DFT results

When In2PN [Pmc2_1] is calculated with r2SCAN, the energy of mixing from InN and InP in the P63mc structure is 104.0 meV/atom.